| compound | space group | case | method | remark | result |
|---|---|---|---|---|---|
| sapphire (aluminium oxide) | - | $\mathrm{Be_{Al}}$, charge +2, spin 3/2, about C3 symmetry, nucleus: Al with 6 O at 1.85 to 1.97 Å, 1.92 Å from the atom with the most spin, mean of 3 alike | PBEsol on HSE06 geometries | - | net spin on the atom (in its Voronoi cell) -0.003 electrons |
| rutile SnO2 | P42/mnm | N on O's site next to Zn on Sn's site, charge +2, spin 1/2, about C1 symmetry, nucleus: Sn with 6 O at 1.99 to 2.26 Å, 3.17 Å from the atom with the most spin | r²SCAN on HSE06 geometries | - | net spin on the atom (in its Voronoi cell) 0.012 electrons |
| wurtzite ZnO | P63mc | Tc on Zn's site, charge +1, spin 2, about Cs symmetry, nucleus: Tc with 5 O at 2.05 to 2.19 Å, part of the defect and with the most spin | r²SCAN on HSE06 geometries | - | net spin on the atom (in its Voronoi cell) 3.168 electrons |
| HfSiO4 | I41/amd | Fe on Hf's site, charge +1, spin 7/2, about C1 symmetry, nucleus: Hf with 8 O at 2.06 to 2.30 Å, 3.84 Å from the atom with the most spin | r²SCAN on HSE06 geometries | - | net spin on the atom (in its Voronoi cell) -0.010 electrons |
| diamond-cubic germanium | Fd$\bar{3}$m | $\mathrm{Cu_{Ge}}$, at the measured lattice, charge -2, spin 1/2, about Cs symmetry, nucleus: Ge with 4 Ge at 2.44 to 2.46 Å, 6.0 Å from the atom with the most spin | DD-PBE0 on HSE06 geometries | probably depends on the cell's size; sensitive to the k-mesh | net spin on the atom (in its Voronoi cell) 0.016 electrons |
| beta-trisilicon tetranitride | P6$_{3}$/m | $\mathrm{Si_{N}}$-$\mathrm{Ti_{Si}}$ pair, charge +3, spin 1, on the N site with 3 Si at a mean 1.74 Å, about Cs symmetry, nucleus: Si with 4 N at 1.72 to 1.78 Å, 3.99 Å from the atom with the most spin, mean of 2 alike | DFT-HSE06 | - | net spin on the atom (in its Voronoi cell) 0.004 electrons; net s spin on the atom (in its PAW sphere) 0.001 electrons; net p spin on the atom (in its PAW sphere) 0.002 electrons |
| baddeleyite-type hafnium dioxide | - | $\mathrm{N_{O}}$-$\mathrm{Zr_{Hf}}$ pair, charge +2, spin 1/2, on the O site with 3 Hf at a mean 2.08 Å, about C1 symmetry, nucleus: Hf with 6 O at 2.05 to 2.23 Å and 1 N at 2.24 Å, 2.24 Å from the atom with the most spin | DFT-HSE06 | - | net spin on the atom (in its Voronoi cell) -0.005 electrons; net d spin on the atom (in its PAW sphere) -0.006 electrons |
| diamond cubic Si | Fd-3m | Au on Si's site next to interstitial Cr, charge +1, spin 1, about C3v symmetry, nucleus: Si with 4 Si at 2.35 to 2.36 Å, 8.21 Å from the atom with the most spin, mean of 3 alike | PBEsol on HSE06 geometries | may be spin-contaminated | net spin on the atom (in its Voronoi cell) -0.020 electrons |
| zinc blende Si$_{0.5}$Ge$_{0.5}$ | - | $\mathrm{Cd_{Si}}$, an ordered alloy, charge -1, spin 1/2, about Cs symmetry, nucleus: Ge with 4 Si at 2.40 to 2.41 Å, 3.79 Å from the atom with the most spin, mean of 2 alike | PBEsol on HSE06 geometries | sensitive to the k-mesh | net spin on the atom (in its Voronoi cell) 0.028 electrons |
| β-gallia | - | $\mathrm{Hf_{Ga}}$-$\mathrm{Li_{Ga}}$ pair, charge +1, spin 1, on the Ga site with 4 O at a mean 1.84 Å and the Ga site with 6 O at a mean 2.00 Å, about C1 symmetry, nucleus: Hf with 6 O at 2.02 to 2.15 Å, part of the defect, 4.85 Å from the atom with the most spin | DFT-HSE06 | - | net spin on the atom (in its Voronoi cell) 0.000 electrons |
| hexagonal gallium(III) nitride | - | $\mathrm{Mn_{Ga}}$, charge +1, spin 3/2, about Cs symmetry, nucleus: Mn with 4 N at 1.87 to 1.91 Å, part of the defect and with the most spin | PBEsol on HSE06 geometries | - | net spin on the atom (in its Voronoi cell) 2.699 electrons |
| 4H-carborundum | - | $\mathrm{Be_{Si}}$-$\mathrm{F_{i}}$ pair, 4H polytype, charge 0, spin 1/2, on the hexagonal site of Si, about Cs symmetry, nucleus: Si with 4 C at 1.84 to 1.89 Å, 1.84 Å from the atom with the most spin | r²SCAN on HSE06 geometries | - | net spin on the atom (in its Voronoi cell) 0.006 electrons |
| baddeleyite (zirconium oxide) | - | $\mathrm{Cr_{Zr}}$, charge 0, spin 1, about C1 symmetry, nucleus: Cr with 6 O at 1.79 to 2.33 Å, part of the defect and with the most spin | DD-PBE0 on HSE06 geometries | - | net spin on the atom (in its Voronoi cell) 2.040 electrons |
| rutile titania | - | $\mathrm{Ir_{Ti}}$, charge +3, spin 1, about D2h symmetry, nucleus: Ti with 6 O at 1.84 to 2.10 Å, 3.08 Å from the atom with the most spin, mean of 2 alike | DFT-HSE06 | the ground state is unsure | net spin on the atom (in its Voronoi cell) -0.001 electrons; net s spin on the atom (in its PAW sphere) 0.002 electrons; net p spin on the atom (in its PAW sphere) 0.005 electrons; net d spin on the atom (in its PAW sphere) -0.007 electrons |
| ordered Hf$_{0.5}$Zr$_{0.5}$O$_{2}$ | Pc | $\mathrm{S_{O}}$, polar orthorhombic phase, Hf and Zr in alternate (001) planes, charge +3, spin 1/2, on the O site with 2 Hf and 1 Zr at a mean 2.11 Å, about C1 symmetry, nucleus: Hf with 6 O at 1.97 to 2.31 Å and 1 S at 2.51 Å, 2.51 Å from the atom with the most spin | r²SCAN on HSE06 geometries | this charge is never the stable one | net spin on the atom (in its Voronoi cell) 0.091 electrons |
| alpha-quartz silicon dioxide | P3$_{2}$21 | $\mathrm{Ge_{Si}}$-$\mathrm{Sn_{Si}}$ pair, charge -1, spin 1/2, about C1 symmetry, nucleus: O with 1 Ge at 1.71 Å and 1 Sn at 2.08 Å, 2.08 Å from the atom with the most spin | r²SCAN on HSE06 geometries | a lower, rearranged state exists | net spin on the atom (in its Voronoi cell) 0.234 electrons |
| zinc blende gallium(III) arsenide | - | $\mathrm{B_{Ga}}$-$\mathrm{Ga_{As}}$ pair, charge +1, spin 1/2, about Cs symmetry, nucleus: Ga with 4 As at 2.45 to 2.48 Å, 6.08 Å from the atom with the most spin, mean of 2 alike | PBEsol on HSE06 geometries | probably depends on the cell's size | net spin on the atom (in its Voronoi cell) 0.013 electrons |
| hexagonal La2O3 | P-3m1 | Y on La's site next to a vacancy of O, charge +1, spin 1/2, on the O site with 6 La at a mean 2.73 Å, about Cs symmetry, nucleus: La with 6 O at 2.31 to 2.76 Å, 3.89 Å from the atom with the most spin, mean of 2 alike | DD-PBE0 on HSE06 geometries | - | net spin on the atom (in its Voronoi cell) 0.118 electrons |
| w-aluminium nitride | - | $\mathrm{Si_{Al}}$-$\mathrm{Zn_{Al}}$ pair, charge +1, spin 1/2, about C1 symmetry, nucleus: Si with 4 N at 1.74 to 1.79 Å, part of the defect, 3.76 Å from the atom with the most spin | r²SCAN on HSE06 geometries | - | net spin on the atom (in its Voronoi cell) 0.000 electrons |
| Si2N2O | Cmc21 | Al on Si's site next to N on O's site, charge 0, spin 1, about C1 symmetry, nucleus: Si with 4 N at 1.69 to 1.75 Å, 1.75 Å from the atom with the most spin | DD-PBE0 on HSE06 geometries | - | net spin on the atom (in its Voronoi cell) -0.005 electrons |
| zircon (ZrSiO$_{4}$) | - | $\mathrm{F_{O}}$-$\mathrm{N_{O}}$ pair, charge -1, spin 1/2, about Cs symmetry, nucleus: Si with 4 O at 1.61 to 1.63 Å, 3.67 Å from the atom with the most spin, mean of 2 alike | PBEsol on HSE06 geometries | this charge is never the stable one | net spin on the atom (in its Voronoi cell) 0.005 electrons |
| cubic yttrium(III) oxide | Ia$\bar{3}$ | $\mathrm{Ge_{Y}}$, charge 0, spin 1/2, on the Y site with 6 O at a mean 2.28 Å, about C3 symmetry, nucleus: Y with 6 O at 2.26 to 2.31 Å, 5.17 Å from the atom with the most spin, mean of 3 alike | DFT-HSE06 | this charge is never the stable one | net spin on the atom (in its Voronoi cell) 0.000 electrons |
| C | Fd-3m | Y on C's site, charge 0, spin 1/2, about Cs symmetry, nucleus: C with 4 C at 1.51 to 1.54 Å, 3.6 Å from the atom with the most spin, mean of 2 alike | r²SCAN on HSE06 geometries | - | net spin on the atom (in its Voronoi cell) 0.009 electrons |